DFT results

At the DFT-r2SCAN level, YSc4Hf in Amm2 shows an electronic density of states at the Fermi level N(EF) of 1.20 per eV per atom. According to r2SCAN+rVV10, the rubidium barium magnesium chloride Rb3BaMg2Cl9 in P-3m1 has a main component Vzz of the EFG tensor at Ba of -11.6 ×10²¹ V/m², an EFG asymmetry (Ba) of 0.00, a Ba NQCC (absolute value) of 66.1 MHz, a max. NQR freq. (Ba) of 33.0 MHz, a main component Vzz of the EFG tensor at Mg of 0.077 ×10²¹ V/m² and an EFG asymmetry (Mg) of 0.00.